First-principles data

Formula; Space group; Functional; Theoretical band-gap energy [eV]
O1 Sc2 Y2; P4/mmm, No. 123; r2SCAN; 0.00
Ge16 Hg1 O48 Zn15; R3, No. 146; r2SCANh; 3.82
y-yttrium disilicate; -; HSE06; 7.07
S3 V1; P21/m, No. 11; HSE06; 1.54
pyrite-type MgSe2; -; HSE06; 2.64
PbVTeO6; P-31c; r2SCAN; 0.84
Ba15MgZr12Ti4O48; Cm; r2SCANh; 4.06
SrIn2As2; P63/mmc; HSE06; 0.17